DFT results

r2SCAN run on interstitial B at the (011) twin boundary in C54 TiSi2, most stable interstitial site, one solute atom per 1.13 nm², with a the shortest axis and c the longest (remark: not checked against measurements) finished: solute segregation energy from a bulk interstitial position in TiSi2 (negative for binding) = -0.09 eV